Computed values

## GeBr + Br⁻ channel of DEA to gaseous GeBr₂
B2GP-PLYP-D3(BJ)//ωB97X-D3(BJ) results
remark: not checked against measurements
0 K thermochemical threshold energy: 0.20 eV

## hydrogenated amorphous silicon, with 10% H (modelled as H12Si108), reaction Si-Si + H2 → Si-H + H-Si of one molecule with one Si-Si bond, mean over 3 typical bonds
rev-vdW-DF2 on r2SCAN+rVV10 geometries results
remark: the same calculation in r2SCAN+rVV10 missed its lab check on reaction energies; a learned potential made the glass; some cells of the glass have a lower form
energy of the product minus that of the free molecule plus the empty glass: 0.88 eV

## ordinary oxygen site in the vicinity of the interface of amorphous HfO₂ on amorphous InGa₃Zn₂O₈, 2.0 Å into the amorphous HfO2 from interface 2, total charge +1, reaction: O-H → H on another O, sought towards the channel's middle
r²SCAN results
remark: one path at one site in one model; not checked against measurements
ETS − EIS: 0.99 eV
reverse activation energy: 0.53 eV
energy of reaction (final minus initial state): 0.47 eV

## H₂SO₄-mediated In–P bond scission in the InP model cluster In(OH)₂(H₂O)-PH₂ in water, with 3 extra waters treated explicitly, 1 mol L⁻¹ preassembled etchant, metal first coordinates the incoming group
ωB97M-V/SMD//B3LYP-D4 results
remark: this method missed its lab check; the change with temperature is unreliable; the metal has fewer neighbors than in many solids, so may react far more easily than its film; the metal may hold too few waters; ωB97M-V's barriers on metals are below measured ones
effective activation Gibbs energy at 80 °C (maximum rise above the lowest preceding minimum, reactants included): 81.7 kJ/mol
log10 of the per-bond transition state theory rate in s⁻¹ at 80 °C with 1 M preformed etchant complex: 0.8
effective activation Gibbs energy at 160 °C (maximum rise above the lowest preceding minimum, reactants included): 80.1 kJ/mol
log10 of the per-bond transition state theory rate in s⁻¹ at 160 °C with 1 M preformed etchant complex: 3.3

## an O vacancy holding two H in amorphous In-Ga-Zn oxide (In:Ga:Zn = 1:1:4), mean over sites, Fermi level at the conduction band minimum, against ½O2 and ½H2
HISS results
remark: a learned potential made the glass; not checked against measurements
formation energy of the defect in the +2 charge state: 3.73 eV
formation energy of the defect in the 0 charge state: 3.82 eV

## Si-terminated fluorite NiSi2(111) / about 10 Å of melt-quenched TiN / Si-terminated fluorite NiSi2(111) junction, lowest-energy of 3 small structures, listed bottom→top, close-packed directions aligned, lower and upper leads twinned
r²SCAN results
remark: a learned potential made the glass
sum of net atomic Bader charges in the bottom NiSi₂ per unit area: 1.4 e/nm²
Q_Bader/A of the TiN: 0.7 e/nm²
upper-NiSi₂ net Bader charge per unit area: -2.1 e/nm²

## Os (P63/mmc), free-standing 2.12 nm diameter [2-1-10] nanowire, 69 atoms per repeat
r²SCAN results
average change in bond distances from the unrelaxed bulk cut to the optimized geometry: -0.8 %
maximum internuclear distance across the wire: 20.6 Å

## amorphous Al₂O₃ with 7.2 OH/nm², Mo(CO)6 adsorbed on a full inhibitor layer of butyltrihydroxysilane (bound by Si(nBu)(OH)3 + OH* → SiC4H11O3* + H2O; 3.6 per nm²), less one molecule per cell,, supercell area of 1.11 nm²
rev-vdW-DF2//r2SCAN+rVV10 results
remark: not checked against measurements; one patch of a glass that a learned potential made; the reference layer relaxed to a lower form; the slab has a lower form
molecular ΔE_ads (negative for binding): -0.59 eV

## amorphous indium gallium zinc oxide with an atomic ratio of In:Ga:Zn = 1:1:2, O atom (bonded to 1 Ga and 3 Zn at 1.87 to 2.07 Å), melt-quench model no. 3, without defects
r²SCAN results
remark: such values missed their lab check; a learned potential made the glass
C_Q(¹⁷O): -2.72 MHz
EFG tensor asymmetry: 0.55

## adsorbed CH₂C(O)CHC(C)O on Ru(10-11)
RPBE//rev-vdW-DF2 results
remark: the same calculation in rev-vdW-DF2 missed its lab check
ΔEf (vs. CH₄(g), H₂O(g), H₂(g)): 7.03 eV

## bimolecular gas-phase exchange SiCl(CH₃)₃ + Si₂H₆ → SiH(CH₃)₃ + SiH₃SiH₂Cl
ωB97M-V//ωB97X-D3(BJ) results
Eckart κ(T) for the highest transition state at T = 100 °C: 1
Eckart κ(T) for the highest transition state at T = 200 °C: 1
Eckart κ(T) for the highest transition state at T = 300 °C: 1
Eckart κ(T) for the highest transition state at T = 400 °C: 1

## the gas-phase dissociation BH(PH3)⁺ → B(PH3)⁺ + H
ωB97M-V//ωB97X-D3(BJ) results
remark: not checked against measurements
reaction energy for dissociation at 0 K: 3.59 eV

## Ir (Fm-3m), free-standing 1.36 nm thick (110) film, 10 atomic layers
r²SCAN results
separation of atomic planes 1 and 2 from the top after relaxation: 1.172 Å
separation of atomic planes 2 and 3 from the top after relaxation: 1.448 Å
separation of atomic planes 3 and 4 from the top after relaxation: 1.350 Å

## cubic carbon (C) (Fd-3m, no. 227), PKA on the C sublattice, coordination 4 C, 184-atom box, 0 K, recoil angle ≈3° to [-1-1-1] and 69° to a PKA-to-neighbor bond vector, impact parameter b = 0.2 Å for C 4.6 Å ahead
r2SCAN molecular dynamics results
maximum kinetic energy of any atom other than the PKA at a recoil energy of 11.9 eV: 1.8 eV
maximum kinetic energy of any atom other than the PKA at a recoil energy of 14.3 eV: 2.2 eV
maximum kinetic energy of any atom other than the PKA at a recoil energy of 17.2 eV: 2.8 eV
maximum kinetic energy of any atom other than the PKA at a recoil energy of 20.6 eV: 3.6 eV
maximum kinetic energy of any atom other than the PKA at a recoil energy of 24.8 eV: 4.4 eV
maximum kinetic energy of any atom other than the PKA at a recoil energy of 29.7 eV: 1.9 eV

## gaseous Au(CO), name: carbonylgold
PBE0-D3(BJ)//ωB97X-D3(BJ) results
remark: not checked against measurements
vertical IE: 8.05 eV
adiabatic ionisation energy: 7.63 eV
vertical electron affinity: 1.33 eV
EA_ad: 1.52 eV
E(neutral) − E(anion) at the anion's equilibrium geometry: 2.14 eV

## hydroxylated monoclinic HfO₂ (-111) facet with 2.3 terminal OH and 2.3 μ-OH groups per nm², Hf atom (in C3H9HfNO; bonded to N and O, and to 3 O of the surface) of the adsorbed product of the step (O)2Hf(NEtMe)2* + H2O → (O)2Hf(NEtMe)(OH)* + HNEtMe (earlier: Hf(NEtMe)4 binds at O-H and loses NEtMe as HNEtMe, then the grafted group loses NEtMe as HNEtMe to another O-H), surface coverage 0.76 nm⁻²
PBEsol ΔSCF on r2SCAN+rVV10 geometries results
remark: not checked against measurements; the product may have lower forms; less sure for a transition metal in a compound
ΔBE(Hf 4f7/2) vs. Hf bonded to 4 N in Hf(NEtMe)4(g): 0.63 eV

## bond scission of adsorbed CHCHCHCCH that gives CHCHCHC* and CH* on the Si-terminated (111) surface of CoSi₂
optB88-vdW//rev-vdW-DF2 results
remark: the same calculation in rev-vdW-DF2 missed its lab check; the surface itself rearranges
activation barrier relative to the adsorbed reactant: 2.03 eV

## amorphous InGaZnO₄ (a-InGaZnO₄), Zn atom (bonded to 5 O; 2.63 Å from the defect) at interstitial H (charge +1; as a hydroxyl; nearest metals Zn at 2.5 Å, Ga at 2.5 Å, In at 2.6 Å, Zn at 2.6 Å and In at 2.9 Å)
HSE06 on r2SCAN geometries results
remark: such values missed their lab check; a learned potential made the glass; includes a lasting rearrangement of the glass
C_Q (e²qQ/h) of ⁶⁷Zn: 31.1 MHz

## amorphous In-Ga-Zn oxide (In:Ga:Zn = 1:3:2), Ga atom (bonded to 5 O; to 4 O without the defect; 2.54 Å from the defect) at interstitial H (charge +1; as a hydroxyl; nearest metals Ga at 2.5 Å, Zn at 2.7 Å, In at 2.8 Å, Ga at 3.4 Å and Ga at 3.4 Å)
r²SCAN results
remark: not checked against measurements; a learned potential made the glass; without the cell's charged background, about 0.2 eV higher per unit of positive charge; with the core hole its sign may differ
Ga 1s binding energy shift without final-state effects, relative to the Ga average in the defect-free film: 0.59 eV
ΔEB(Ga 1s, initial state) with respect to the same site in the defect-free cell: 0.32 eV

## gallium(III) nitride (GaN), mercury-for-gallium substitution (Hg_Ga), net spin moment: 2 μB for charge +1, 1 μB for charge 0
DD-r2SCAN results
remark: such barriers missed their lab check, and real ones can be far lower
Marcus barrier height for hole trapping at the defect with charge 0: 0.00 eV

## 2H-stacked MoS₂ (P63/mmc) in which vanadium substitutes for 4.17% of the molybdenum atoms (impurity density 7.7×10²⁰ cm⁻³), layered bulk, neutral dopants in a periodic supercell, undoped r2SCAN+rVV10 lattice parameters, without SOC
LAK on r2SCAN+rVV10 geometries results
remark: the same calculation in HSE06 missed its lab check
optical effective mass of the valence-band holes: 0.895 mₑ
unscreened free-carrier plasma energy: 1.09 eV

## α-quartz silicon dioxide (P3₂21, no. 154), arsenic-for-silicon substitution (As_Si), charge 0, spin 1/2, about C2 symmetry, nucleus: Si with 4 O at 1.60 to 1.62 Å, 4.55 Å from the atom with the most spin, mean of 2 alike
HSE06 results
remark: this charge is never the stable one
integrated spin magnetization in the atom's Voronoi volume: 0.000 electrons

## bare (100)-oriented TiN surface, ordered monolayer of the phosphonic acid C12H11O3P (R-PO(OH)2 → RPO3H* + ½ H2, R = biphenyl-4-yl), grafting density 3.74 molecules/nm², 1 per simulation cell
r2SCAN+rVV10 on rev-vdW-DF2 geometries results
remark: not checked against measurements
monolayer formation energy per molecule from the uncoated substrate and the vapor (negative values favorable): -4.09 eV
substrate work function before coating: 2.79 eV

## the Σ33 (441)[1-10] symmetric tilt grain boundary in fcc Rh
LAK + Landauer transport results
remark: the same calculation in r2SCAN missed its lab check; a lower structure may exist; may depend on the cell's size
specific resistance (resistance × area): 0.386 fΩ m²
mean reflection coefficient for electrons: 47.3 %
Landauer–Büttiker conductance per unit area: 1.225 ×10¹⁵ S/m²